Calculated properties

## PdNb2S2Se4 in C2/m, neutral S antisite on the Se site (next to 2 Nb and 1 Pd), 27-atom simulation cell
DFT (r2SCAN) results
electronic DOS in a window of about ±0.4 eV centered on the Fermi energy: 0.171 states/eV per atom

## La5Ir2Zn5 in C2/m
HSE12s results
electronic DOS in a window of about ±0.4 eV centered on the Fermi energy: 0.714 states/eV per atom